Simulation summary

tetragonal tantalum tungsten telluride (TaWTe8) (space group P422), uniaxial strain ∥ [001]: -1.5%, transverse dimensions constant by SevenNet-0 (machine-learned potential) (remark: doubtful: it relaxed to a cell whose proportions differ from the given one's by over 8%) -> energy relative to the unstrained cell 0.714 meV/atom, uniaxial stress, positive in tension -0.522 GPa